We ran r2SCAN+rVV10 on C54-TiSi2(001), restructured from the clean surface, after adsorbing 11.5 Br per nm² (1.57 nm² cell) (remark: a rebuilt layer, which a real surface needn't reach; from a provisional projection) and found that its ICOHP_avg,before of retained Ti–Si back bonds for surface Ti that ends up bonded to 1 added Br is -1.76 eV and its mean ICOHP per intact Ti–Si back bond in the modified surface, surface Ti carrying 1 added Br is -1.63 eV.